Computed values

A (100) film of Co2N (about 8 Å thick) was studied in HSE, where its density of electronic states g(E) within roughly 0.2 eV on either side of the Fermi level equals 0.296 states/eV per atom.
The (11-20) surface of Pt2Ag (space group P-3m1) (12.4 Å film) was studied in HISS, where its density of electronic states g(E) within roughly 0.2 eV on either side of the Fermi level equals 0.626 states/eV per atom.
Within r²SCAN, CHf3Si (space group Cmcm, #63) is found to have a density of electronic states g(E) within roughly 0.2 eV on either side of the Fermi level of 0.465 states/eV per atom.
Within HSE, FeO2Pt (11-20) (space group R-3m, #166) (film thickness 4.2 Å) (remark: doubtful: the run may have ended in a false, metastable or unconverged electronic or spin state) is found to have a density of electronic states g(E) within roughly 0.2 eV on either side of the Fermi level of 0.109 states/eV per atom, a spin polarisation of the electronic states near the Fermi level of -36.75 % and a largest atomic spin magnetic moment of 3.675 μB.
The (0001) surface of Co3PtNi3 (space group P63/m) (10.2 Å film) was studied in HSE, where its density of electronic states g(E) within roughly 0.2 eV on either side of the Fermi level equals 0.261 states/eV per atom, its spin polarisation of the electronic states near the Fermi level equals -13.11 % and its largest atomic spin magnetic moment equals 2.357 μB.
The (100) surface of MgLaPd2Al (space group P4/nmm) (12.8 Å film) was studied in GGA-PBEsol, where its density of electronic states g(E) within roughly 0.2 eV on either side of the Fermi level equals 0.637 states/eV per atom.
Within DFT-LDA, CuGaZr (110) (space group F-43m, #216) (film thickness 12.5 Å) is found to have a density of electronic states g(E) within roughly 0.2 eV on either side of the Fermi level of 0.479 states/eV per atom.
Ir5Nb4V (110) (space group P4/mmm, #123) (film thickness 6.0 Å) was studied in HSE, where its density of electronic states g(E) within roughly 0.2 eV on either side of the Fermi level equals 0.675 states/eV per atom.
Within r2SCAN-L, S4SnY5 (space group I4/m, #87) is found to have a density of electronic states g(E) within roughly 0.2 eV on either side of the Fermi level of 0.415 states/eV per atom.
Within DFT-LDA, RhTi7 (010) (space group Immm, #71) (film thickness 11.2 Å) is found to have a density of electronic states g(E) within roughly 0.2 eV on either side of the Fermi level of 1.566 states/eV per atom.
A (010) film of Mg2ZnSi (about 8 Å thick (on the ordered crystal's own axes)) was studied in OFR2, where its density of electronic states g(E) within roughly 0.2 eV on either side of the Fermi level equals 0.452 states/eV per atom.
Within r2SCAN-L, a (001) slab of vanadium tetraphosphide (VP4) (space group C2/m, #12) (film thickness 4.9 Å) is found to have a density of electronic states g(E) within roughly 0.2 eV on either side of the Fermi level of 0.821 states/eV per atom.
CSi4 (110) (space group I4_1/amd, #141) (film thickness 9.9 Å) was studied in HSE12s, where its density of electronic states g(E) within roughly 0.2 eV on either side of the Fermi level equals 0.172 states/eV per atom.
WC-type HfS (space group P-6m2) was studied in r2SCAN+SOC, where its density of electronic states g(E) within roughly 0.2 eV on either side of the Fermi level equals 0.067 states/eV per atom.
Ag3In3Zn (0001) (space group P6_3/mmc, #194) (film thickness 8.9 Å) was studied in r2SCAN+D3(BJ)-ATM (remark: doubtful), where its density of electronic states g(E) within roughly 0.2 eV on either side of the Fermi level equals 0.329 states/eV per atom.
BaNiSn (001) (space group P2_13, #198) (film thickness 13.7 Å) was studied in r²SCAN, where its density of electronic states g(E) within roughly 0.2 eV on either side of the Fermi level equals 0.445 states/eV per atom.